DFT results

LDA (VWN) predicts that SnMg3STe2Se (Cm) (remark: doubtful: it includes the strain energy of another functional's geometry) has a Mg3SnSSe3–Mg3SnSTe3 mixing energy (Cm endmembers as reference) of 20.24 meV atom⁻¹. optB86b-vdW predicts that SnMg3STeSe2 (Cm) (remark: doubtful: it includes the strain energy of another functional's geometry) has a Mg3SnSSe3–Mg3SnSTe3 mixing energy (Cm endmembers as reference) of 13.24 meV atom⁻¹.